Simulation summary

## AsGa4N2P(010) slab [Cm, #8], film thickness 3.5 Å
r2SCAN results
specific surface energy: 0.21 J/m2

## CuPSe [Pnma], (001) surface, 10.7 Å film
MACE-MPA-0 (machine-learned potential) results
specific surface energy: 0.77 J/m2

## Ta4Ga2C [Pbam], (100) surface, 7.2 Å film
HSE06 results
remark: doubtful: it includes the strain energy of another functional's geometry
specific surface energy: 2.47 J/m2

## LaCuO3 [Pbcm], (010) surface, 12.6 Å film
PBEsol results
specific surface energy: 0.99 J/m2

## AgS2 [Pa-3], (001) surface, 15.3 Å film
HISS+SOC results
remark: doubtful: it includes the strain energy of another functional's geometry
specific surface energy: 0.24 J/m2

## NbSiSb [P4/nmm], (100) surface, 3.6 Å film
PBEsol results
specific surface energy: 1.81 J/m2

## PrRh2Si2(100) slab [I4/mmm, #139], film thickness 4.0 Å
PBEsol results
specific surface energy: 1.98 J/m2

## CaIn7Pd2(100) slab [I4/mmm, #139], film thickness 6.9 Å
PET-OMat-S (machine-learned potential) results
specific surface energy: 0.58 J/m2